DFT results

At the r2SCAN+rVV10 level, HfCp(NMe2)3 adsorbed on hydroxylated monoclinic ZrO2(-111), with 4.5 bridging OH per nm² (coverage 0.75 per nm², reacted: HfC11H24N3 (with H from the surface, on O)) (remark: not checked against measurements; other products may be lower) shows an E_ads for reactive adsorption from the gas phase (negative if exothermic) of -1.97 eV.
According to HSE06 ΔSCF on r2SCAN geometries, an O atom (neighbours Ga at 1.84 Å (which has 4 O), Zn at 1.92 Å (4 O), Zn at 1.98 Å (4 O); 2.78 Å from the defect) at interstitial H (charge -1; as H on metal; nearest metals Zn at 1.6 Å, Ga at 2.6 Å, Ga at 2.7 Å, Ga at 3.1 Å and Ga at 3.1 Å) in amorphous oxide with a metal composition of In:Ga:Zn = 2:3:1 (remark: not checked against measurements; a learned potential made the glass; usually not the lowest form at this charge; without the cell's charged background, about 0.2 eV higher per unit of positive charge) has an O 1s chemical shift in binding energy, referenced to the average of all O sites in the defect-free film of -0.08 eV.
According to r2SCAN+rVV10, (0001)-oriented wurtzite AlN between short-circuited (110)-oriented CoAl electrodes (8 cation planes thick, CsCl-type CoAl strained to fit the film, abrupt single-domain model, at the interface that the polarization points toward) (remark: not checked against measurements) has a density of atomic contacts across the interface between film-side Al and electrode-side Co of 12.0 per nm², a shortest distance from a film aluminum atom to an electrode cobalt atom of 2.43 Å, a mean contact distance d(Al_film–Co_electrode) of 2.67 Å, an area density of Al···Al contacts spanning the film–electrode interface of 9.6 per nm², a shortest Al(film)–Al(electrode) distance of 2.86 Å and an Al–Al distance averaged over contacts spanning the film–electrode interface of 2.87 Å.
According to optB86b-vdW on r2SCAN geometries, Ta vacancy migration in trigonal ditantalum nitride (P3̄1m, trigonal) (self-diffusion, rich conditions limited only by precipitation of the pure elements or spontaneous vacancies, not by secondary compounds) (remark: the same calculation in r2SCAN missed its lab check; diffusion in real samples may be far faster) has an activation energy for diffusion including vacancy formation in the tantalum-rich limit of 6.23 eV and an activation energy for diffusion including vacancy formation in the nitrogen-rich limit of 4.68 eV.